DFT results

Task: estimate the LAK on r2SCAN geometries result for an O atom (bonded to 2 In, 1 Ga and 1 Zn; 3.71 Å from the defect) at interstitial H (charge -1; as H on metal; nearest metals In at 1.9 Å, Zn at 1.9 Å, Zn at 2.5 Å, In at 3.2 Å and In at 3.3 Å) in a-InGaZnO4 model prepared by cooling at 3 K/ps (remark: such values missed their lab check; a learned potential made the glass; usually not the lowest form at this charge; includes a lasting rearrangement of the glass).
Answer: ¹⁷O quadrupolar coupling constant C_Q 1.55 MHz

Task: estimate the binary-encounter-Bethe (BEB) theory on Hartree-Fock orbitals with an ωB97M-V threshold result for gaseous BOCl (name: chlorooxoboron) (remark: not checked against measurements).
Answer: rate coefficient for ionization by electron impact (Maxwell–Boltzmann distribution, k_BT_e = 2 eV) 4.3e-17 m³/s, rate coefficient for ionization by electron impact (Maxwell–Boltzmann distribution, k_BT_e = 3 eV) 5.3e-16 m³/s, rate coefficient for ionization by electron impact (Maxwell–Boltzmann distribution, k_BT_e = 5 eV) 4.8e-15 m³/s and rate coefficient for ionization by electron impact (Maxwell–Boltzmann distribution, k_BT_e = 10 eV) 3.1e-14 m³/s